Calculated properties

HSEsol gives In3SbS6 (No. 11) a calculated minimum vertical gap between the valence and conduction bands of 2.28 eV, a calculated E_gap with SO coupling of 2.22 eV, a mass density of 4.77 g/cm^3 and an energy above the convex hull of competing phases of 33 meV atom⁻¹.
HSE06 gives Pb2HfO4 (No. 139) a calculated minimum vertical gap between the valence and conduction bands of 3.09 eV.
HSE06 gives chalcostibite CuSbS2 (No. 62) a calculated minimum vertical gap between the valence and conduction bands of 1.67 eV and a calculated E_gap with SO coupling of 1.62 eV. When CuSbS2 (Pnma) is measured, the smallest direct gap is 1.6 eV (300 K, optical absorption) and the band gap is 1.5 eV (direct, p-type).
HSE06 gives ZnInAsTe (Pmn21) a calculated minimum vertical gap between the valence and conduction bands of 1.24 eV.
r²SCAN gives NbIrSn (No. 216) (no spin) a calculated minimum vertical gap between the valence and conduction bands of 1.36 eV.
HSE06 gives SrBe2P2 (I4/mmm) a calculated minimum vertical gap between the valence and conduction bands of 1.49 eV and a calculated E_gap with SO coupling of 1.29 eV.
HSE06 gives MgGaS2Cl (No. 150) a calculated minimum vertical gap between the valence and conduction bands of 2.70 eV.
HSE06 gives MgBe3S4 (No. 186) a calculated minimum vertical gap between the valence and conduction bands of 5.09 eV, a mass density of 2.29 g/cm^3 and an energy above the convex hull of competing phases of 71 meV atom⁻¹.